DFT results

RPBE//r²SCAN+rVV10 run on initially bare 4H-SiC(11-20), after adsorbing 7.5 H per nm², reaction H(g) → H(surface), 1.07 nm² cell (remark: r2SCAN+rVV10 missed its lab check on metals) finished: integral reaction energy at this coverage, averaged from zero coverage = -3.39 eV
rev-vdW-DF2//r²SCAN+rVV10 run on initially unpassivated molybdenum (211) surface with sulfur adsorbed to an areal density of 8.3 atoms/nm², reaction S(g) → S(surface), 0.97 nm² slab cell (remark: r2SCAN+rVV10 missed its lab check; a rebuilt layer, which a real surface needn't reach; r2SCAN+rVV10's magnetism here may be an artefact) finished: integral reaction energy at this coverage, averaged from zero coverage = -5.80 eV
(RPA+rSE)@PBEsol//r²SCAN+rVV10 run on rearranged configuration of a-SiO2 with surface OH after HF adsorption at 1.4 molecules/nm², reaction HF(g) → HF(surface, split or whole), 1.45 nm² slab cell (remark: not checked against measurements; a rebuilt layer, which a real surface needn't reach; one patch of a glass that a learned potential made) finished: integral reaction energy at this coverage, averaged from zero coverage = -1.17 eV
rev-vdW-DF2//r²SCAN+rVV10 run on initially bare InP(110), after adsorbing 4.1 Br per nm², reaction Br(g) → Br(surface), 1.47 nm² cell (remark: r2SCAN+rVV10 missed its lab check on metals; a rebuilt layer, which a real surface needn't reach) finished: integral reaction energy at this coverage, averaged from zero coverage = -2.88 eV
rev-vdW-DF2//r²SCAN+rVV10 run on W(110), with half a layer of O in threefold hollows (2×1), after adsorbing 10.6 Cl per nm², reaction Cl(g) → Cl(surface), 1.13 nm² cell (remark: r2SCAN+rVV10 missed its lab check; a rebuilt layer, which a real surface needn't reach) finished: integral reaction energy at this coverage, averaged from zero coverage = -2.99 eV
rev-vdW-DF2//r²SCAN+rVV10 run on F-covered cubic TaN(100) at a coverage of 5.2 F atoms/nm², starting from the clean surface, reaction F(g) → F(surface), 0.77 nm² slab cell (remark: not checked against measurements; r2SCAN+rVV10's magnetism here may be an artefact; the starting surface has a lower form) finished: integral reaction energy at this coverage, averaged from zero coverage = -5.71 eV
rev-vdW-DF2//r²SCAN+rVV10 run on initially unpassivated GaN(10-10) with chlorine adsorbed to an areal density of 6.1 atoms/nm², reaction Cl(g) → Cl(surface), 0.99 nm² slab cell (remark: not checked against measurements; a rebuilt layer, which a real surface needn't reach) finished: integral reaction energy at this coverage, averaged from zero coverage = -2.90 eV
RPBE//r²SCAN+rVV10 run on monolayer MoS2, after adsorbing 8.6 H per nm², reaction H(g) → H(surface), 1.40 nm² cell (remark: not checked against measurements; a rebuilt layer, which a real surface needn't reach; its electronic state is in doubt) finished: integral reaction energy at this coverage, averaged from zero coverage = -1.31 eV
r²SCAN+rVV10 run on Ge(100)-(2×1) passivated with one H per dimer atom, in which 3.1 H/nm² have been swapped for Br, reaction H(surface) + HBr(g) → Br(surface) + H2(g), 1.28 nm² slab cell (remark: this method missed its lab check on metals) finished: integral reaction energy at this coverage, averaged from zero coverage = -0.87 eV, average reaction energy from 1.6 per nm² to this coverage = -0.85 eV
rev-vdW-DF2//r²SCAN+rVV10 run on initially bare Ta(110), after adsorbing 1.1 Cl per nm², reaction 1/2 Cl2(g) → Cl(surface), 0.92 nm² cell (remark: r2SCAN+rVV10 missed its lab check) finished: integral reaction energy at this coverage, averaged from zero coverage = -3.36 eV
rev-vdW-DF2//r²SCAN+rVV10 run on initially unpassivated gold (111) surface with fluorine adsorbed to an areal density of 27.5 atoms/nm², reaction 1/2 F2(g) → F(surface), 0.87 nm² slab cell (remark: r2SCAN+rVV10 missed its lab check; a rebuilt layer, which a real surface needn't reach) finished: integral reaction energy at this coverage, averaged from zero coverage = -1.51 eV, average reaction energy from 20.6 per nm² to this coverage = -1.46 eV
rev-vdW-DF2//r²SCAN+rVV10 run on initially unpassivated GaAs(110) with hydrogen adsorbed to an areal density of 3.0 atoms/nm², reaction 1/2 H2(g) → H(surface), 1.35 nm² slab cell (remark: r2SCAN+rVV10 missed its lab check on metals) finished: integral reaction energy at this coverage, averaged from zero coverage = -0.03 eV, average reaction energy from 1.5 per nm² to this coverage = -0.06 eV
rev-vdW-DF2//r²SCAN+rVV10 run on rearranged bare β-Si3N4(0001) after chlorine adsorption to a coverage of 9.3 nm⁻², reaction 1/2 Cl2(g) → Cl(surface), 1.50 nm² slab cell (remark: not checked against measurements; a rebuilt layer, which a real surface needn't reach; its edge-sharing tetrahedra may be unusually reactive) finished: integral reaction energy at this coverage, averaged from zero coverage = -1.59 eV, average reaction energy from 5.3 per nm² to this coverage = -0.82 eV
rev-vdW-DF2//r²SCAN+rVV10 run on formerly bare NbN(100) after exchanging 1.3 N per nm² for F at 3 F per N, reaction N(surface) + 3/2 F2(g) → 3 F(surface) + 1/2 N2(g), 0.78 nm² slab cell (remark: not checked against measurements) finished: integral reaction energy at this coverage, averaged from zero coverage = -10.76 eV
RPBE//r²SCAN+rVV10 run on initially bare Co(0001), after adsorbing 6.3 H per nm², reaction H(g) → H(surface), 0.63 nm² cell (remark: r2SCAN+rVV10 missed its lab check) finished: integral reaction energy at this coverage, averaged from zero coverage = -2.68 eV
r²SCAN+rVV10 run on initially unpassivated rhodium (100) surface with chlorine adsorbed to an areal density of 7.0 atoms/nm², reaction Cl(g) → Cl(surface), 1.15 nm² slab cell (remark: this method missed its lab check; its electronic state is in doubt; r2SCAN+rVV10's magnetism here may be an artefact) finished: integral reaction energy at this coverage, averaged from zero coverage = -3.78 eV